First-principles data

According to r2SCAN ΔSCF on r2SCAN+rVV10 geometries, a surface Co atom (bonded to 7 Si, and to Si of the adsorbate; 0.5 Å below the adsorbate-free surface's top heavy atom) beside reacted SiH3Cl (split into SiH3 (on Co and Si) and Cl (on Co and Si)) on bare CoSi2(111), ending in a Si-Co-Si trilayer (coverage 0.91 per nm²) (remark: its lab check passed, but had no case like this; its calibration, in a metal, may not carry over; other products may be lower) has a Co 2p3/2 BE (vs. E$_F$, one-point calibration to experiment) of 778.86 eV. According to r2SCAN ΔSCF on r2SCAN+rVV10 geometries, a surface Co atom (bonded to 9 Co, and to Cl of the adsorbate; level with the adsorbate-free surface's top heavy atom; one of 3 alike) beside the adsorbed product of the step HfCl4 → HfCl3* + Cl* on clean Co(0001) (surface concentration Γ = 1.19 nm⁻²) (remark: its lab check passed, but had no case like this; its calibration, in a metal, may not carry over; the product may have lower forms; about the mean of a spin-split line) has a Co 2p3/2 BE (vs. E$_F$, one-point calibration to experiment) of 778.27 eV. According to PBEsol ΔSCF on r2SCAN+rVV10 geometries, a Co atom (bonded to 7 C, and to Rh of the surface) of intact adsorbed CoCp(CO)2 on clean Rh(111) (surface concentration Γ = 1.01 nm⁻²) (remark: its lab check passed, but had no case like this; its calibration, in a metal, may not carry over; at best metastable, as a reacted form is lower; less sure for a transition metal in a compound) has a Co 2p3/2 BE (vs. E$_F$, one-point calibration to experiment) of 778.81 eV. At the RPBE ΔSCF on r2SCAN+rVV10 geometries level, a Co atom (in C6H5CoO; bonded to 6 C, and to 3 W of the surface) of the adsorbed product of the step CoCp(CO)2 → Co(C5H5)(CO)* + CO* on clean W(110) (surface concentration Γ = 0.88 nm⁻²) (remark: its lab check passed, but had no case like this; its calibration, in a metal, may not carry over; the product may have lower forms; less sure for a transition metal in a compound) shows a Co 2p3/2 BE (vs. E$_F$, one-point calibration to experiment) of 779.02 eV. At the r2SCAN ΔSCF on r2SCAN+rVV10 geometries level, a Co atom (bonded to 7 C, and to 3 Mo of the surface) of intact adsorbed CoCp(CO)2 on bare Mo(110) (coverage 0.89 per nm²) (remark: its lab check passed, but had no case like this; its calibration, in a metal, may not carry over; less sure for a transition metal in a compound) shows a Co 2p3/2 BE (vs. E$_F$, one-point calibration to experiment) of 779.18 eV. According to RPBE ΔSCF on r2SCAN+rVV10 geometries, a Co atom (in C6H5CoO; bonded to 6 C, and to 3 Ir of the surface) of the adsorbed product of the step CoCp(CO)2 → Co(C5H5)(CO)* + CO* on bare Ir(111) (coverage 0.98 per nm²) (remark: its lab check passed, but had no case like this; its calibration, in a metal, may not carry over; the product may have lower forms; less sure for a transition metal in a compound) has a Co 2p3/2 BE (vs. E$_F$, one-point calibration to experiment) of 778.69 eV. At the PBEsol ΔSCF on r2SCAN+rVV10 geometries level, a Co atom (in a molecule with no bond to the surface; bonded to 7 C) of intact adsorbed CoCp(CO)2 on α-cristobalite SiO2(101) with 4.9 single silanols per nm² (coverage 0.61 per nm²) (remark: its lab check passed, but had no case like this; its calibration, in a metal, may not carry over; less sure for a transition metal in a compound) shows a Co 2p3/2 core ionization energy (relative to the vacuum level of the surface with no adsorbate, calibrated using one experimental peak) of 786.79 eV. At the PBEsol ΔSCF on r2SCAN+rVV10 geometries level, a Co atom (bonded to 7 C) of intact adsorbed CoCp(CO)2 on amorphous Al2O3 with 7.2 OH per nm² (coverage 0.90 per nm²) (remark: its lab check passed, but had no case like this; one small patch, and a learned potential made the glass; the surface is metastable, as it has a lower form; its calibration, in a metal, may not carry over; less sure for a transition metal in a compound) shows a Co 2p3/2 core ionization energy (relative to the vacuum level of the surface with no adsorbate, calibrated using one experimental peak) of 786.50 eV. According to RPBE ΔSCF on r2SCAN+rVV10 geometries, a Co atom (in C6H5CoO; bonded to 6 C, and to 3 Ru of the surface) of reacted CoCp(CO)2 (split into C6H5CoO (on Ru) and CO (on Ru)) on bare Ru(0001) (coverage 0.99 per nm²) (remark: its lab check passed, but had no case like this; its calibration, in a metal, may not carry over; other products may be lower; less sure for a transition metal in a compound) has a Co 2p3/2 BE (vs. E$_F$, one-point calibration to experiment) of 778.77 eV.